When wurtzite-type Al<sub>0.83</sub>Sc<sub>0.17</sub>N with lanthanum substituted on 8.33% of the cation sites (zero stress, single Al<sub>36</sub>Sc<sub>8</sub>La<sub>4</sub>N<sub>48</sub> SQS, lowest-energy unconstrained switching path found, 48 f.u. reversed) is calculated with LDA (remark: not checked against measurements), the energy barrier to polarisation reversal, ΔE<sub>b</sub> is 59.6 meV per formula unit. We ran rev-vdW-DF2 on NH adsorbed on Ir(111) precovered with 5.8 NH per nm² (1.03 nm² cell) and found that its shortest N–Ir bond length between adsorbate and surface is 2.02 Å and its internal N-H bond length of the adsorbate is 1.02 Å. When Co_i at the 30° Shockley partial in cubic silicon [Fd-3m] (Burgers vector 1/6⟨112⟩, line along ⟨110⟩, glide plane (111), core structure: glide set, with its core atoms paired along the line, one defect per 15.4 Å of line) is calculated with HSE06 on r2SCAN geometries (remark: the same calculation in r2SCAN missed its lab check; for the charge and state that HSE06 prefers), the defect–dislocation binding energy for q = +1, positive for attraction is 0.10 eV, the defect–dislocation binding energy for q = 0, positive for attraction is 0.56 eV and the defect–dislocation binding energy for q = -1, positive for attraction is 0.91 eV. When the reaction benzotriazole → C6H4N3* + H* (by N-H scission) on amorphous Al2O3 with 7.2 OH per nm² (1.11 nm² cell) is calculated with rev-vdW-DF2//r2SCAN+rVV10 (remark: r2SCAN+rVV10 missed its lab check on barriers; a higher saddle may lie on the way; includes a surface proton's move; one patch of a glass that a learned potential made; other bonds change too; the slab has a lower form), the activation barrier relative to the adsorbed state is 0.63 eV. When an isolated pair of neutral Ca and La atoms (lowest electronic state found, relative to the separate atoms) is calculated with scalar-relativistic MP2 (remark: not checked against measurements; less sure, as one determinant describes the pair poorly), the two-body interaction energy at 2.2 Å separation is 2.923 eV, the two-body interaction energy at 2.4 Å separation is 1.852 eV and the two-body interaction energy at 2.8 Å separation is 0.743 eV. We ran G0W0@r2SCAN + r2SCAN relaxation energies on Ag on Si's site in GeSi3 [P-4m2] (an ordered alloy, on the 2g site with 2 Si + 2 Ge neighbours at a mean 2.38 Å) (remark: less sure for a partly filled d or f shell; not converged with the cell's size; not checked against measurements) and found that its (0/-) CTL above the VBM is 0.68 eV. When the band of the Si-O stretch of OH bonded to Si (mixed with the bend of OH bonded to Si; motion of the slab's own bonds; one mode per cell) at the reacting site after the step O-H* + SiH2I2 → O-SiH2I* + HI on a-SiO<sub>2</sub> surface at a coverage of 4.1 OH/nm² (in-plane cell area of 1.5 nm²) is calculated with r2SCAN+rVV10 (remark: one small patch, and a learned potential made the glass; the product may have lower forms), the mean length of the bonds involved in the stretch is 1.628 Å, the longitudinal interatomic force constant (Cartesian IFC) of the bond is 26.1 eV/Å² and the participation of the named motion in the band is 56 %. When Pt_1 on Ru(0001) (adsorption only, no surface reaction) is calculated with PBEsol (remark: the same calculation in r2SCAN+rVV10 missed its lab check; the program warned about an electronic state), the E<sub>b</sub> = E<sub>slab</sub> + E<sub>atom</sub> − E<sub>slab</sub>+atom is 5.83 eV. When the aqueous oxidation of the Ge-Ge bond of Ge(SiH3)2(OH)-GeH3 (a cluster model of SiGe) by peracetic acid (3 extra explicit waters, c(etchant) = 1 mol/L, oxidation in one step) is calculated with ωB97M-V/C-PCM//B3LYP-D4 (remark: this method missed its lab check), the Gibbs free energy of association of the separated reactants into the reactant complex at 25 °C is 26.9 kJ/mol and the G<sub>rel</sub> of the product complex (25 °C, reference: infinitely separated reactants) is -346.0 kJ/mol. When GaAs (F-43m) with Si on 3.7% of the As sites (8.1×10²⁰ cm⁻³) (periodic array of neutral dopants, at the undoped r2SCAN lattice, no spin-orbit coupling) is calculated with r2SCAN (remark: not checked against measurements), the carrier group velocity at the Fermi surface divided by that of the pristine host band, corrected for the array's zone folding is 1, the fraction of spectral weight remaining in the unfolded band at the Fermi surface (FS) is 92 %, the proportion of the band's wavefunction weight on Si sites at E = E<sub>F</sub> is 5.2 % and the wavefunction weight of the undoped band on the replaced atom at k<sub>F</sub> is 2.7 %. When the gas-phase dissociative ionization e⁻ + SiCl(OMe)3 → Si(OMe)3⁺ + Cl + 2 e⁻ is calculated with PBE0-D3(BJ)//ωB97X-D3(BJ) (remark: not checked against measurements), the reaction threshold energy from thermochemistry at 0 K is 11.22 eV. We ran HSE06 ΔSCF on r2SCAN+rVV10 geometries on a Cl atom (no bond to the surface; accepting 5 H bonds from N) of reacted HCl (split into Cl (with no bond to the surface) and H (on N)) on AlN(10-10) with coadsorbed NH<sub>2</sub> and H, one on each first-layer Al and N atom, respectively (adsorbed at an areal density of 1.08/nm²) (remark: its lab check passed, but had no case like this; other products may be lower) and found that its Cl 2p3/2 binding energy (referenced to the vacuum level of the adsorbate-free surface, calibrated to one measured line) is 201.24 eV. We ran r2SCAN-D4/SMD//B3LYP-D4 with no outer waters and a literature proton hydration energy on the aqueous hydrolysis step [Ge(C<sub>6</sub>H<sub>4</sub>O<sub>2</sub>)(OH)<sub>3</sub>]⁻ + H<sub>2</sub>O → [Ge(C<sub>6</sub>H<sub>4</sub>O<sub>2</sub>)(OH)<sub>4</sub>]²⁻ + H⁺ (ligand, in any protonation state: catecholate) (remark: the same calculation in ωB97M-V/SMD missed its lab check; the method's mean absolute error on like measurements is 4.0 log units) and found that its acidity constant pK_a at 25 °C is 15.1. When Zn in place of one Si atom in the top plane of the Si-terminated TaSi2(10-12) surface is calculated with r2SCAN+rVV10 on rescaled rev-vdW-DF2 geometries (remark: the same calculation in rev-vdW-DF2 missed its lab check on pure metals), the E<sub>f</sub>(Zn_Si) with respect to solid Zn and Si is 1.27 eV and the segregation energy relative to the equivalent site 4.2 Å below the surface (negative if this site is favored) is 0.24 eV. When gaseous NbI2 (name: niobium diiodide) is calculated with B2GP-PLYP-D3(BJ)//ωB97X-D3(BJ) (remark: not checked against measurements; probably a little low, as the bonds to iodine come out too short), the vertical first electron affinity is 1.66 eV and the vertical detachment energy of the anion is 1.97 eV. When an interstitial Li in organosilicate glass (SiCOH), CH3/Si = 1/3 (E<sub>F</sub> at midgap) is calculated with PBEsol on r2SCAN geometries (remark: not checked against measurements; the glass is a bond-switching model), the thermodynamically stable charge state is 1 e.